First-principles data

A Zr-on-La substitution paired with an interstitial H atom in hexagonal La₂O₃ (P3̄m1, #164) (charge state 0, C1 symmetry, close to Cs) was studied in HSE06 at r²SCAN's lattice (remark: the structure may be metastable in r2SCAN), where its H–La separation averaged over 2 neighbours of the defect's hydrogen atom (70-site supercell, single-k-point sampling) equals 2.485 Å.
Within r²SCAN+rVV10 with PBEsol's Born charges and ε∞, rock-salt CaO with 2 Ba for Ca in 16 formula units (one quasi-random cell, stress-free, space group Fmmm, pseudocubic axes a ≤ b ≤ c, single domain at 0 K and fixed strain) (remark: not checked against measurements) is found to have a dielectric constant along c between fields of ±1 MV/cm of 23.0, an induced dipole moment per unit volume along c in a 1 MV/cm field of 1.95 μC/cm² and a dielectric energy density at an applied field of 1 MV/cm in the c direction of 0.97 J/cm³.
One impact of a neutral 75 eV Ar atom on restructured bare β-Si₃N₄(0001) surface (perpendicular impact aimed 0.1 Å from the highest Si atom, trajectory 0.10 Å from an Si lying 0.6 Å below the top and 1.66 Å from an N at the top, slab temperature 0 K, depth increasing into the slab from zero at the host's highest atom, negative above it) was studied in r²SCAN molecular dynamics (remark: one trajectory, not a mean), where its instantaneous projectile kinetic energy (t = 34.6 fs) equals 0.63 eV, its instantaneous projectile kinetic energy (t = 61 fs) equals 1.34 eV, its instantaneous projectile kinetic energy (t = 84.7 fs) equals 1.56 eV, its instantaneous projectile kinetic energy (t = 108.2 fs) equals 1.70 eV and its instantaneous projectile kinetic energy (t = 130.5 fs) equals 1.74 eV.
An O atom (bonded to 1 Ga and 3 Zn; 2.78 Å from the defect) at an O vacancy with one H 3.4 Å away (charge -1; as H on metal; the missing O was bonded to 3 In and 1 Ga; the metals nearest to the vacant site are Ga at 1.5 Å, Zn at 1.9 Å, Ga at 2.2 Å, Zn at 3.2 Å and Ga at 3.3 Å) in amorphous InGaZnO4 was studied in r²SCAN (remark: not checked against measurements; a learned potential made the glass; metals trap two of the electrons, and in HSE06 such forms are almost never as stable as charge +1; without the cell's charged background, about 0.2 eV higher per unit of positive charge; with the core hole its sign may differ), where its initial-state O 1s core-level binding energy shift relative to the O average in the defect-free film equals 0.00 eV and its O 1s BE shift (initial state only, same atom, defective minus pristine) equals -0.45 eV.
Within GGA-PBEsol, the band of the bend of GeH bonded to three Ge (2 modes per cell) at the reacting site after the step S-H* + MoO2Cl2 → S-MoO2Cl* + HCl on fully passivated Ge(100)-2×1 with one SH on each dimer atom along one side of the row and one H on each along the other (simulation cell of 1.3 nm²) (remark: the product may have lower forms) is found to have a harmonic band position averaged over modes with intensities as weights of 525 cm^-1.
Within RPBE//rev-vdW-DF2, CH₃C(CH₃)C(CH₃)CH₃/RuAl(110) with mixed Al/Ru termination (remark: the same calculation in rev-vdW-DF2 missed its lab check) is found to have a chemisorption or physisorption energy (negative if bound) of 0.38 eV and a formation energy referenced to gas-phase CH₄ and H₂ of 5.62 eV.
The ligand transfer F* + BCl3 → Cl* + BFCl2, which hands Cl to a top Hf atom (originally bonded to 6 F; already with 2 Cl in place of as many F) on (100) HfF₄ (cell area 1.52 nm²) was studied in transition-state theory on HSE06-D3(BJ)//r²SCAN+rVV10 (remark: r2SCAN+rVV10 missed its lab check on barriers; other bonds change too), where its common logarithm of the reaction frequency per free site in s⁻¹ at 150 °C, gas supplied at 1 Torr equals -3.2, its common logarithm of the reaction frequency per free site in s⁻¹ at 250 °C, gas supplied at 1 Torr equals -2.4, its common logarithm of the reaction frequency per free site in s⁻¹ at 350 °C, gas supplied at 1 Torr equals -1.9, its log10(k/s⁻¹) from the adsorbed state at 150 °C equals 4.0, its log10(k/s⁻¹) from the adsorbed state at 250 °C equals 5.4 and its log10(k/s⁻¹) from the adsorbed state at 350 °C equals 6.3.
Within harmonic transition-state theory on r²SCAN+rVV10//rev-vdW-DF2, O₂* → 2 O* on Cl-precovered Rh(211) (5.6 Cl/nm²) (A = 1.07 nm²) (remark: the same calculation in rev-vdW-DF2 missed its lab check on clean surfaces' barriers; the saddle is mainly another motion than the bond's breaking; the slab's lower magnetic state isn't used) is found to have a log10(k_rev/s⁻¹) at 300 °C, per site at unit coverages of -5.3.